DFT (PBEsol) run on InB3P2Sb2 (P-4m2, #115) finished: computed band gap = 0.00 eV
GFN1-xTB (tight binding) run on BeCu2Br4 (I-42m) finished: V/N = 25.4 Å^3/atom
rev-vdW-DF2 run on ScCuCo2C (P4/mmm, #123) finished: V/N = 11.4 Å^3/atom
HISS run on CoAsTe (Pmn21, #31) (remark: doubtful) finished: computed band gap = 0.21 eV